{"formula": "CuInGeTe3Se", "sg": "P1, no. 1", "xc": "PET-OMAD-S (machine-learned potential)", "ΔH_f [eV atom⁻¹]": -0.17}